Calculated properties

Rh migration by the vacancy mechanism in ZrN (Fm-3m) (on Zr's site, paired with a vacancy of Zr) was studied in PBEsol on r2SCAN geometries (remark: not checked against measurements; activation energies built on it missed their lab check), where its migration barrier (in all three dimensions) equals 2.62 eV and its top of the highest hop in which the guest moves (above the lowest guest-vacancy pair) equals 2.62 eV.

Hf0.5Zr0.5O2, orthorhombic, space group Pbcn (No. 60) (Hf16Zr16O64 SQS supercell, one configuration, matched to the polar phase's (011) plane at +3% biaxial strain, own lowest-energy orientation) was studied in HSE06 on r2SCAN+rVV10 geometries (remark: not checked against measurements), where its highest filled level relative to the polar Pca21 film's (aligned at the anions) equals -0.29 eV and its lowest empty level relative to the polar Pca21 film's (aligned at the anions) equals 0.01 eV.

the gas-phase insertion SiHCl3 + SiHCl → SiH2ClSiCl3 was studied in CCSD(T)//ωB97X-D3(BJ), where its reaction enthalpy at 298 K equals -180.7 kJ/mol.

Lanthanum replacing aluminum in tetragonal ordered In0.5Al0.5P (P-4m2) was studied in r2SCAN with HSE06 band edges, where its only stable charge equals 0.00 e.

neutral Zn–Te bond hydrolysis in Zn(OH)(H2O)2–TeH (ZnTe cluster model) in water (extra explicit H2O: 3, medium: pure water, reaction: hydrolysis) was studied in LC-ωPBE-D3(BJ)/SMD//B3LYP-D4 (remark: this method missed its lab check; includes the metal's uptake of water; the metal may hold too few waters), where its Gibbs energy of the reactant complex relative to the separated reactants (25 °C) equals -5.6 kJ/mol and its Gibbs energy of the product complex relative to the separated reactants (25 °C) equals 39.3 kJ/mol.

Within r2SCAN on r2SCAN+rVV10 geometries, an N atom (in C6H18N3Ti; bonded to 2 C and Ti, and to Y of the surface; one of 2 alike) of the adsorbed product of the step O-H* + Ti(NMe2)4 → O-Ti(NMe2)3* + HNMe2 on hydroxylated bixbyite Y2O3(111), with 3.1 bridging OH per nm² (coverage 0.52 per nm²) (remark: the product may have lower forms) is found to have a Bader charge of N (ground state) of -1.29 e, a Bader charge of N (with the core hole, counting its charge) of -1.20 e, an adsorbate's gain of Bader electrons with the core hole (which overstates the charge transfer) of 0.19 and a range of the initial-state N 1s shifts over the like atoms (highest less lowest) of 0.07 eV.

Within DFT (LDA), polar orthorhombic (Pca21) HfO2 with La on 6.25% of the cation sites and Ta on 6.25% of the cation sites (Hf28La2Ta2O64 SQS supercell, one configuration, matched to the polar phase's (001) plane at 0% biaxial strain, own lowest-energy orientation) (remark: not checked against measurements) is found to have an energy relative to the polar Pca21 film of 0.0 meV per formula unit.

the F-43m CdTe host with antimony incorporated at 3.12% of the tellurium lattice positions (4.5×10²⁰ cm⁻³) (periodically repeated neutral impurity, at the pure host's r2SCAN+rVV10 lattice constants, SOC not included) was studied in TASK on r2SCAN geometries (remark: not checked against measurements), where its dopant scattering potential for holes (rms matrix element times cell volume, between states 0.48 Å⁻¹ apart and 0.18 eV from the band edge) equals 160 eV Å³.